First-principles data

N12-SX predicts that β-SrCN₂ has a computed band gap of 4.34 eV.

SCAN+rVV10 gives the CaPd₂Sn (101̄0) surface (P6₃/mmc) (11.8 Å film) a computed band gap of 0.00 eV.

HSE predicts that the Sc₃PtGa₂Al₃ (101̄0) surface (P6̄2m) (17.3 Å film) has a computed band gap of 0.00 eV.

Measurements on bulk CuTa2O6 (phase not stated) find a band gap of 2.4 eV. r2SCAN+D3(BJ)-ATM gives the CuTa₂O₆ (001) surface (P1̄) (5.9 Å film) (remark: not the ground state) a computed band gap of 1.87 eV.

r²SCAN gives NbCoSi (P6̄2m) a computed band gap of 0.00 eV.

HSEsol gives the GaAl₃BAs₅ (112̄0) surface (R3m) (5.8 Å film) a computed band gap of 0.43 eV.

HSE gives the PtAu₃ (112̄0) surface (P6̄m2) (4.2 Å film) a computed band gap of 0.00 eV.

DFT-LDA gives the Ti₄CuBi₂ (101) surface (I4/mcm) (6.5 Å film) a computed band gap of 0.00 eV.